Simulation summary

Q: What does HSEsol give for AlCuO₆Ti₂ [R3, #146]?
A: The calculated minimum direct band gap is 2.255 eV.